DFT results

Within the study of adsorption in HSE06 (starting from r2SCAN's structures), the (110) facet of zinc blende magnesium sulphide is found to have an oxygen adsorption energy calculated with the HSE06 hybrid functional of 1.59 eV, a sulfur adsorption energy calculated with the HSE06 hybrid functional of 0.79 eV and a difference in adsorption energies (O minus S) at the HSE06 level of 0.80 eV.
Within r2SCAN+rVV10, Bi2O2(SO4) (C2/c) is found to have a theoretical density of 7.80 g/cm3, a ΔE vs. competing phases of -60 meV per atom and an atomization energy per atom of 4.36 eV atom⁻¹.
Within r2SCAN+U, tetragonal LiFe2F6 (No. 102) is found to have a compression modulus of 80 GPa.
Within r2SCAN+rVV10, cubic Zr6Pd7Al16 (No. 225) is found to have a compression modulus of 144 GPa.
Within DFT-r2SCAN, CrIrO4 (Cmmm) (remark: the magnetic order is undecided) is found to have a largest site-resolved magnetic moment of 2.02 μB, a saturation magnetisation μ_0M_s of 0.27 T, a spin polarization ratio at the Fermi energy (absolute value) of 12 % and a ferromagnetic stabilization energy relative to the lowest competing magnetic order of 3 meV per magnetic atom.
The (11-23) facet of rhombohedral molybdenum triboride (MoB3) (No. 166) was studied in DFT-PBEsol, where its surface energy γ equals 3.0 J/m^2.
Within DFT-HSE06, orthorhombic ordered CdTe0.25Se0.75 (No. 25) is found to have a computed Eg^dir of 1.28 eV and a computed SOC-corrected band gap of 1.14 eV.
Within r2SCAN+rVV10, tetragonal Sc4O5 (No. 87) is found to have a V/N of 12 A^3/atom.
Within DFT-r2SCAN, the (101) facet of tetragonal Fe3Pt2 (No. 139) is found to have a surface energy γ of 2.3 J/m^2.
tetragonal MgBeSi2As4 (No. 82) was studied in DFT-r2SCAN, where its V/N equals 21 A^3/atom.
Within DFT-r2SCAN, rhombohedral Dy2Fe14Al3 (No. 160) (remark: 4f moments left out) is found to have a total magnetic moment per atom of 1.8 Bohr magnetons per atom.
Within DFT-r2SCAN, a Cl_i center in triclinic Ni7PdSi8 (No. 2) is found to have an effective volume of one added chlorine atom of 24.5 Å3 and a change in total magnetization of the cell upon insertion of one Cl atom of 0.00 μB.
orthorhombic ZrGe3 (No. 63) was studied in r2SCAN+rVV10, where its elongation of the equilibrium crystal shape equals 1.02, its Wulff shape flatness equals 1.12, its relative area of the most exposed facet family in the Wulff construction equals 44 %, its Wulff-shape surface energy Σγ_hkl A_hkl/ΣA_hkl equals 1.185 J/m^2, its formation energy of a 5-nanometer particle equals -0.235 eV atom⁻¹ and its sphericity of the Wulff shape equals 0.94.
Within DFT-r2SCAN, the (001) surface of BaCu3Si2 (Cmcm) is found to have a surface energy γ of 0.9 J/m^2.
Hf4BN3 (Pm-3m) was studied in DFT-r2SCAN, where its modulus of rigidity equals 179 GPa and its Young's modulus equals 433 GPa.
Within the study of doping limits (r2SCAN+rVV10, against HSE06's band edges), PbBi2Te4 (R-3m) is found to have a p-type pinning level E_pin − E_VBM of 0.15 eV and an n-type doping limit below the CBM of 0.25 eV.